Crystal  Symmetry  Case  Theory  Remark  Result
monoclinic HfO2  P21/c  Ba on Hf's site next to a vacancy of O, charge +1, spin 1/2, on the O site with 3 Hf at a mean 2.08 Å, about C1 symmetry, nucleus: Hf with 7 O at 2.02 to 2.32 Å, 4.81 Å from the atom with the most spin  DD-PBE0 on HSE06 geometries  this charge is never the stable one  net spin on the atom (in its Voronoi cell) 0.000 electrons
3C-SiC  F-43m  Cu on Si's site, 3C polytype, charge +1, spin 1, about C3v symmetry, nucleus: Si with 4 C at 1.88 to 1.89 Å, 3.06 Å from the atom with the most spin, mean of 3 alike  hybrid DFT (HSE06)  -  net spin on the atom (in its Voronoi cell) 0.002 electrons; net s spin on the atom (in its PAW sphere) -0.002 electrons; net p spin on the atom (in its PAW sphere) -0.005 electrons; net d spin on the atom (in its PAW sphere) 0.006 electrons
diamond cubic elemental silicon  -  defect pair of an interstitial Cr atom and a Ga substitutional, charge 0, spin 5/2, about C3v symmetry, nucleus: Si with 4 Si at 2.35 to 2.36 Å, 4.55 Å from the atom with the most spin, mean of 3 alike  r²SCAN on HSE06 geometries  -  net spin on the atom (in its Voronoi cell) 0.009 electrons
monoclinic zirconium oxide  P2₁/c, no. 14  defect pair of N at the O position and Hf at the Zr position, charge 0, spin 1/2, on the O site with 3 Zr at a mean 2.09 Å, about C1 symmetry, nucleus: Hf with 6 O at 2.04 to 2.24 Å and 1 N at 2.11 Å, part of the defect, 2.11 Å from the atom with the most spin  DD-PBE0 on HSE06 geometries  this charge is never the stable one  net spin on the atom (in its Voronoi cell) -0.002 electrons